First-principles data

crystal, system, theory, remark, result
"clean c-TaN(100), distorted", "reaction MoCl5 → MoCl4* + Cl*, surface cell area 1.54 nm²", RPBE//r²SCAN+rVV10, not checked against measurements; a structure isn't fully relaxed; its electronic state is in doubt; the ideal slab's distortion is peculiar to this cell, energy of the adsorbed products relative to the separated reactants -5.43 eV
bare Pt(111), "reaction Ru(EtCp)(dmpd) → C14H19Ru* + H* (by C-H scission; Ru(EtCp)(dmpd) = (2,4-dimethylpentadienyl)(ethylcyclopentadienyl)ruthenium), 1.07 nm² cell", RPBE//r²SCAN+rVV10, not checked against measurements; its electronic state is in doubt, "annealed-surface reaction energy, separated reactants to adsorbed products 0.71 eV"
clean (111) surface of rhodium, "reaction MoO2Cl2 → MoOCl2* + O*, surface cell area 0.99 nm²", optB88-vdW//r²SCAN+rVV10, not checked against measurements; its electronic state is in doubt; r2SCAN+rVV10's magnetism here may be an artefact, energy of the adsorbed products relative to the separated reactants -1.44 eV
"amorphous MoO3 surface bearing 4.1 OH groups per square nanometer, a model of the native oxide on Mo metal", "reaction O-[C3H9Si]* + MoCl5 → O-MoCl4* + [C3H9Si]Cl at a full inhibitor layer of (dimethylamino)trimethylsilane (bound by SiMe3(NMe2) + H* → SiC3H9* + C2H7N; 2.7 per nm²), surface cell area 1.46 nm²", HSE06-D3(BJ)//r²SCAN+rVV10, not checked against measurements; one patch of a glass that a learned potential made, energy of the adsorbed products relative to the separated reactants 0.10 eV; reaction energy from the separated reactants to the separated products -0.01 eV
clean (0001) surface of cobalt, "reaction Hf(NEtMe)4 → Hf(NEtMe)3* + NEtMe* (Hf(NEtMe)4 = tetrakis(ethylmethylamido)hafnium), surface cell area 1.47 nm²", optB88-vdW//r²SCAN+rVV10, not checked against measurements, "annealed-surface reaction energy, separated reactants to adsorbed products -2.76 eV"
amorphous Al2O3 with 7.2 OH per nm², "reaction O-H* + MoCl5 → O-MoCl4* + HCl at a full inhibitor layer of 1,2-ethanedithiol (bound by ethanedithiol + OH* → C2H5S2* + H2O; 2.7 per nm²), 1.11 nm² cell", HSE06-D3(BJ)//r²SCAN+rVV10, not checked against measurements; one patch of a glass that a learned potential made; the slab has a lower form, energy of the adsorbed products relative to the separated reactants 0.04 eV
amorphous HfO2 surface with 6.7 F atoms per nm², "reaction [C2H6N]* + MoCl5 → Cl* + [C2H6N]MoCl4 at a full inhibitor layer of (dimethylamino)trimethylsilane (bound by SiMe3(NMe2) + F* → C2H6N* + SiC3H9F; 2.5 per nm²), surface cell area 1.19 nm²", rev-vdW-DF2//r²SCAN+rVV10, not checked against measurements; in the adsorbed product the ligand only bridges to the surface; one patch of a glass that a learned potential made; other bonds change too; the slab has a lower form, energy of the adsorbed products relative to the separated reactants -1.58 eV
"bare Pnma-NiSi(010) (b < a, c)", "reaction MoCl5 → MoCl4* + Cl* at a full inhibitor layer of butanethiol (bound by BuSH → C4H9S* + H*; 4.4 per nm²), surface cell area 1.13 nm²", r²SCAN+rVV10, not checked against measurements; other bonds change too; the slab has a lower form, energy of the adsorbed products relative to the separated reactants -0.89 eV